Computed values

Within r2SCAN meta-GGA, GaAuMn4C2 [P-6m2] is found to have a plasma frequency of 1.60 eV, a rms Fermi velocity of 2.98 ×10⁵ m/s, a resistivity times mean free path of 62.1 ×10⁻¹⁶ Ω m², a lowest plasma frequency of 1.50 eV, a highest plasma frequency of 1.78 eV and a resistivity times mean free path along best axis of 62.0 ×10⁻¹⁶ Ω m². Y2PdPt [Pmc21] was studied in r2SCAN meta-GGA, where its plasma frequency equals 3.64 eV, its rms Fermi velocity equals 4.23 ×10⁵ m/s, its resistivity times mean free path equals 16.6 ×10⁻¹⁶ Ω m², its lowest plasma frequency equals 2.99 eV, its highest plasma frequency equals 4.00 eV and its resistivity times mean free path along best axis equals 13.9 ×10⁻¹⁶ Ω m². Bi2SnSr2 [P4/mbm] was studied in r²SCAN+rVV10, where its plasma frequency equals 4.00 eV, its rms Fermi velocity equals 6.15 ×10⁵ m/s, its resistivity times mean free path equals 21.0 ×10⁻¹⁶ Ω m², its lowest plasma frequency equals 3.55 eV, its highest plasma frequency equals 4.21 eV and its resistivity times mean free path along best axis equals 19.1 ×10⁻¹⁶ Ω m². Fe5Mn3 [Pmm2] was studied in r2SCAN meta-GGA, where its plasma frequency equals 2.84 eV, its rms Fermi velocity equals 2.23 ×10⁵ m/s, its resistivity times mean free path equals 15.8 ×10⁻¹⁶ Ω m², its lowest plasma frequency equals 0.98 eV, its highest plasma frequency equals 3.44 eV and its resistivity times mean free path along best axis equals 9.87 ×10⁻¹⁶ Ω m². FeY2Si [Amm2] was studied in r2SCAN meta-GGA, where its plasma frequency equals 1.26 eV, its rms Fermi velocity equals 2.97 ×10⁵ m/s, its resistivity times mean free path equals 103 ×10⁻¹⁶ Ω m², its lowest plasma frequency equals 0.76 eV, its highest plasma frequency equals 1.63 eV and its resistivity times mean free path along best axis equals 74.1 ×10⁻¹⁶ Ω m². Within r2SCAN meta-GGA, GaAgLa [P-6m2] is found to have a plasma frequency of 2.64 eV, a rms Fermi velocity of 3.62 ×10⁵ m/s, a resistivity times mean free path of 28.9 ×10⁻¹⁶ Ω m², a lowest plasma frequency of 2.47 eV, a highest plasma frequency of 2.72 eV and a resistivity times mean free path along best axis of 28.2 ×10⁻¹⁶ Ω m². Within r2SCAN meta-GGA, Al2PtNi [P4/mmm] is found to have a plasma frequency of 6.95 eV, a rms Fermi velocity of 7.83 ×10⁵ m/s, a resistivity times mean free path of 8.51 ×10⁻¹⁶ Ω m², a lowest plasma frequency of 6.62 eV, a highest plasma frequency of 7.57 eV and a resistivity times mean free path along best axis of 8.44 ×10⁻¹⁶ Ω m². Nb2W3 [I4/mmm] was studied in r2SCAN meta-GGA, where its plasma frequency equals 7.06 eV, its rms Fermi velocity equals 8.19 ×10⁵ m/s, its resistivity times mean free path equals 8.54 ×10⁻¹⁶ Ω m², its lowest plasma frequency equals 6.31 eV, its highest plasma frequency equals 7.40 eV and its resistivity times mean free path along best axis equals 7.73 ×10⁻¹⁶ Ω m².